yttrium antimonide (YSb), film, in (001) orientation,, about 12 Å thick, with Sc for the outermost Y / GGA-PBEsol / vacuum work function 4.49 eV
titanium monoselenide (TiSe) in Pnma, (100)-oriented surface, 9.6 Å film / RPBE (remark: doubtful: the cells may differ in a second way, such as a distortion that only some of them made, so their differences needn't come from the stated change) / vacuum work function 4.56 eV
Ca2CuO3, (001) film, about 12 Å thick / GGA-PBEsol / vacuum work function 2.77 eV
copper diselenide (CuSe2) in Pnnm, (100)-oriented surface, 7.5 Å film / GGA-PBE (remark: doubtful: it includes the strain energy of another functional's geometry) / E_surf 0.37 J/m2
Ta3Se2S2 in Cm / MACE-MPA-0 (machine-learned potential) / G_VRH 59.52 GPa / Hill Young's modulus E_H 151.4 GPa / Γ-point frequency of the computational cell's topmost phonon branch 336.2 cm-1
ordered BaZr0.5Ti0.5O3 in Fm-3m, Ta_Zr, 1 in 4 / r²SCAN (remark: doubtful) / energy of substitution 1.80 eV
ordered MoS1.5Se0.5 in Pm, isolated sheet, 2 layers / rev-vdW-DF2 (remark: doubtful) / IP 5.19 eV
Cd2SbPS6 in Cm / PBEsol+D3(BJ) / theoretical VBM–CBM gap 1.17 eV